| formula | space group | case | method | average DOS within approximately ±0.4 eV of the Fermi level [states/eV per atom] |
|---|---|---|---|---|
| Zr2RuPt3Si4 | P-4m2 | neutral Pt vacancy (5-fold site), 30-atom cell | r2SCAN+D3(BJ)-ATM | 0.307 |